Calculations on the N_O defect in m-HfO₂ (O site surrounded by 3 Hf atoms averaging 2.08 Å away, m_tot(q = +5) = 0 μB, m_tot(q = +4) = 1 μB) with HSE06 (remark: it has rearranged away from the named sites; an unsure charge correction; the host itself traps this carrier about as well) yield a transition level above valence band (+5/+4) of 0.54 eV and a transition level below conduction band (+5/+4) of 5.18 eV.